According to DFT (PBEsol), zirconium monosilicide (C2/c) has a calculated band gap of 0.00 eV. When ZrSi (phase not stated) is measured, the band gap is 0 eV (metallic, no gap).

According to HSE06 hybrid DFT, a (010) surface slab of Mn2Ag2AlS6 (~10 Å thick, indexed on the ordered crystal's axes, outermost S replaced by Se) (remark: doubtful: the cells may be in different spin or electronic states, so their differences needn't come from the stated change) has an electron affinity of 5.61 eV.

At the r²SCAN+rVV10 level, Y substituting for Au in Au (Fm-3m) (1 in 27) (remark: doubtful) shows a substitution energy of -2.41 eV.

At the r²SCAN+rVV10 level, the (11-20) facet of CoPt (R3m) (d_slab = 6.7 Å) shows a magnetic moment of 1.20 μB/atom.

According to r²SCAN+SOC, the point defect As_Ir in L12 TiIr3 (sublattice concentration 1/24) (remark: doubtful: it includes the strain energy of another functional's geometry) has a substitution energy of 0.47 eV.

According to r2SCAN meta-GGA, the point defect V_Pt (q = 0) (site 3 of 3) in Sc2Pt8As (P4/mmm) (33-site supercell, all Δμ = 0 relative to the elemental phases) has a formation energy of 1.20 eV.

At the BLYP level, the (010) facet of Zr6N5O (C2/m) (d_slab = 14.5 Å) shows a density of states within about 0.2 eV of the Fermi level of 0.510 states/eV per atom.

According to r²SCAN+rVV10+SOC, the point defect Pb_As in MgPd7Sb2As2 (C2/m) (sublattice concentration 1/8) (remark: doubtful: it includes the strain energy of another functional's geometry) has a substitution energy of 0.79 eV.

According to DFT (PBEsol), Mo substituting for Hf (next to 1 Hf, 12 Mn and 3 Nb) in Hf3NbMn8 (P3m1) (1 in 9) has a lattice constant a of 4.798 Å, a lattice constant c of 7.928 Å, a mean distance from the doped site to its 16 nearest neighbours of 2.817 Å and a change in volume per atom of -1.168 %.

According to SevenNet-l3i5 (machine-learned potential), Hf5CoZn4 (P4/mmm) (remark: doubtful: it relaxed to a cell whose proportions differ from the given one's by over 8%) has a volume of 17.5 Å³/atom.

At the HSE06 hybrid DFT level, the point defect W_Mo in MoAl5 (P6322) (sublattice concentration 1/6) shows a density of states within about 0.4 eV of the Fermi level of 0.151 states/eV per atom.

At the r2SCAN meta-GGA level, V15Rh (Pm-3m) shows a lattice constant a of 5.957 Å.

At the DFT-LDA level, a nanosheet of Bi3InSb2Te9 (Cm) (number of layers: 2) (remark: doubtful) shows an ionization potential of 5.27 eV.

According to DFT-LDA, a (110) film of ScPtSn (about 9 Å thick) has a work function of 4.11 eV.

At the r²SCAN+rVV10 level, Na substituting for Si (site 2 of 2) in α-Si3N4 (P31c) (1 in 24) (remark: doubtful: the cell isn't fully relaxed) shows a net spin moment of the cell of 3 μB and a largest spin moment on one atom of 0.515 μB.

According to DFT-LDA, the (11-20) facet of In3GaP2Sb2 (R3m) (d_slab = 8.6 Å) has an ionization potential of 5.05 eV.

At the DFT (PBEsol) level, a neutral N vacancy (next to 3 Mo and 3 Nb) in Nb3MoN4 (P-6m2) (32-atom cell) shows a density of states within about 0.4 eV of the Fermi level of 0.366 states/eV per atom.

According to r2SCAN meta-GGA, the point defect S_N in In4NP2As (Pmm2) (sublattice concentration 1/4) has a lattice constant a of 4.124 Å, a lattice constant b of 8.220 Å, a lattice constant c of 5.720 Å, a mean distance from the doped site to its 4 nearest neighbours of 2.651 Å and a change in volume per atom of 3.641 %.

According to r2SCAN meta-GGA, Ge substituting for Fe in FeAsO4 (Pmn21) (1 in 4) (remark: not the ground state) has a net spin moment of the cell of 14 μB and a largest spin moment on one atom of 4.028 μB.

According to vdW-DF-C09, the (110) facet of W4Mo5 (I4/mmm) (d_slab = 6.7 Å) has a density of states within about 0.2 eV of the Fermi level of 0.899 states/eV per atom.

At the PET-MAD-S 1.6 (machine-learned potential) level, Sc5Ru4Rh (P4/mmm) shows a bulk modulus of 128 GPa.

At the PET-OMat-S (machine-learned potential) level, the (110) facet of LaPdIn4 (Cmcm) (d_slab = 8.8 Å) shows a surface energy of 0.75 J/m2.

At the DFT (PBEsol) level, the point defect Cu_i (q = 0) in CaAgBi (Cmc21) (24-site supercell, all Δμ = 0 relative to the elemental phases) shows a formation energy of 1.30 eV.

At the DFT-LDA level, a nanosheet of GeBiSbTe4 (C2/m) (number of layers: 2) shows a hole mass (harmonic mean over directions) of 0.357 m_e.

At the EAM (force field) level, WPd5Cu4 (P4/mmm) (remark: doubtful: it relaxed to a cell whose proportions differ from the given one's by over 8%; without LO-TO splitting) shows a highest zone-center phonon of 235 cm-1.

According to DFT (PBEsol), the (110) facet of rock-salt gallium nitride (Fm-3m) (d_slab = 13.4 Å) has an ionization potential of 4.75 eV. As measured, GaN (P63mc) has an ionisation energy of 7.5 eV (p-type; sum of electron affinity and band gap).

At the r²SCAN+SOC level, the point defect Hf_Ir (q = 0) (11-fold site) in HfIr6Si4 (P-6m2) (33-site supercell, all Δμ = 0 relative to the elemental phases) (remark: doubtful: it includes the strain energy of another functional's geometry) shows a formation energy of 0.05 eV.

According to r2SCAN meta-GGA, the (11-20) facet of In4GaAs3Sb2 (R3m) (d_slab = 4.4 Å) has a mean distance to the nearest neighbour of 2.585 Å, a distance between the film's outermost nuclei of 3.178 Å and a shortest distance between two atoms of 2.398 Å.

At the HSEsol level, the point defect Sn_Ge in ZrPtGe (P63mc) (sublattice concentration 1/12) shows a density of states within about 0.4 eV of the Fermi level of 0.200 states/eV per atom.

At the DFT (PBEsol) level, Sb substituting for S (site 4 of 7) in Cd4Zn3S7 (Imm2) (1 in 14) shows a substitution energy of 2.70 eV.

At the HSE06 hybrid DFT level, the (010) facet of gadolinium fluoride (Pnma) (d_slab = 3.5 Å) shows a calculated band gap of 8.85 eV. Measurements on GdF3 (Pnma) find a band gap of 11.0 eV (film).

According to PET-OMat-S (machine-learned potential), Zr3TiTa2Ge4 (Amm2) has a bulk modulus of 143 GPa.